Within MACE-MPA-0 (machine-learned potential), Br substituting for O (next to 3 Ga) in InGaZnO4 (R3m) (1 in 28) is found to have an energy of substitution of 4.79 eV.
Zn substituting for Cu in TiCu2Ga (Fm-3m) (1 in 16) was studied in r2SCAN+D3(BJ), where its energy of substitution equals 0.48 eV.